Formula  Case  Functional  Remark  Adsorption energy (negative if bound) [eV]
tBuCOOH adsorbed on amorphous SiO2 with 2.1 OSiMe3 and 2.1 OH per nm²  associative (non-dissociative) adsorption at 0.69 nm⁻²  rev-vdW-DF2//r2SCAN+rVV10  not checked against measurements; distant slab atoms move, so it may depend on the cell's size; one small patch, and a learned potential made the glass; the surface is metastable, as it has a lower form; at best metastable, as a reacted form is lower in r2SCAN+rVV10  -0.80
AlMeCl2 adsorbed on Si(100)-(2×1), with one H on each dimer atom  associative (non-dissociative) adsorption at 0.85 nm⁻²  RPBE-D3//r2SCAN+rVV10  not checked against measurements; counts from the monomer, though the vapour can be largely dimers  -0.58
O3 adsorbed on chlorinated m-HfO2(-111) (2.3 nm⁻² terminal Cl, 6.9 nm⁻² bridging Cl)  associative (non-dissociative) adsorption at 0.76 nm⁻²  rev-vdW-DF2//r2SCAN+rVV10  not checked against measurements; at best metastable, as a reacted form is lower in r2SCAN+rVV10  -0.21